r²SCAN gives MnMoAs$_2$ (No. 31) a bulk modulus of 119 GPa. r²SCAN predicts that CuIrRh$_2$ (No. 123) has a bulk modulus of 259 GPa.